Computed values

We ran r2SCAN meta-GGA on Hf2ZrWC4 (space group C2/m, monoclinic) (-1.5% biaxial strain in the (100) plane) and found that its maximum first-shell bond length around zirconium is 2.290 Å and its ε_zz (z normal to the (100) plane) is 0.911 %. When Zr3W3Zn4 (space group Amm2, orthorhombic) is calculated with PET-OMAD-S (machine-learned potential), the formation energy from the elements is 0.10 eV/atom.